Computed values

At the DFT-LDA level, Rh substituting for Ir in LaIr2B2N (I4/mmm) (1 in 10) shows a N(E) within ~0.4 eV of E_F of 0.193 states/eV per atom.